DFT results

When a (1 1 0) slab of iron silicide (Fe8Si) (space group I4/mmm, no. 139) (10.3-Å-thick slab) is calculated with DFT-HSE06 (remark: doubtful: it includes the strain energy of another functional's geometry), the surface energy is -0.5 J/m².
When potassium lithium titanium selenide (K2Li2TiSe4) (space group C222, no. 21) is calculated with DFT-PBEsol, the median energy of the optical transitions is 4.924 eV.